r2SCAN meta-GGA predicts that substitutional Se on the P site (SeP) (next to 1 Al and 3 Ga) in monoclinic AlGa₄P₂Sb₃ [Cm, monoclinic] (1 out of 6) has a cell parameter a of 7.284 Å, a unit-cell parameter b of 4.209 Å, a unit-cell edge length c of 17.03 Å, an average bond length at the dopant site (4 nearest neighbors) of 2.640 Å and a relative change in volume per atom of 1.659 %.

DFT (PBEsol) gives the (100) surface plane of orthorhombic MoSrO₄ [Cmcm, orthorhombic] (thickness t = 11.4 Å) an ionization potential (IP) of 7.43 eV.

r2SCAN+D4 predicts that substitutional Si on the P site (SiP) in monoclinic Al₄InPAs₄ [Cm, monoclinic] (1 out of 5) (remark: doubtful: it includes the strain energy of another functional's geometry) has a ΔE_sub of 2.54 eV.

PET-OMat-S+D3(BJ) (machine-learned potential) gives monoclinic In₄ZnSb₄Se [Cm, monoclinic] (remark: doubtful) a volume of 32.8 Å³ per atom.

MACE-MPA-0 (machine-learned potential) predicts that orthorhombic PbSbO₂I [Cmcm, orthorhombic] has an E_f of -1.27 eV atom⁻¹.

r2SCAN+D3(BJ) gives monoclinic ordered InTe₀.₅Se₀.₅ [Cm, monoclinic] (remark: doubtful: it relaxed to a cell whose proportions differ from the given one's by over 8%) a volume of 30.0 Å³ per atom.

r2SCAN meta-GGA predicts that substitutional Au on the Li site (AuLi) in lithium niobite (NbLiO₂) (1 out of 8) has a ΔE_sub of 7.12 eV.

SCAN+rVV10 predicts that orthorhombic Pt₄La₂Mg₃Ca [C222, orthorhombic] has an electronic density of states near the Fermi level (within about 0.4 eV) of 0.494 states/eV per atom and an energy of mixing ΔE_mix (reference states: Mg₂LaPt₂ and Ca₂LaPt₂, both in space group I4/mmm) of 14.85 meV atom⁻¹.